- trigonal ordered Sc0.5In0.5N in P3m1: r²SCAN (remark: doubtful: it includes the strain energy of another functional's geometry) formation energy -0.99 eV/atom
- tetragonal NiCu in I41/amd: GGA-PBEsol formation energy 0.04 eV/atom
- hexagonal YZnSn in P63/mmc: r²SCAN formation energy -0.61 eV/atom
- tetragonal TiS2 (titanium(IV) sulfide) in I41/amd: WC formation energy -1.36 eV/atom; vs expt.: TiS2 (A (low-temperature solid), P-3m1): formation enthalpy = -407.1 kJ/mol (298 K)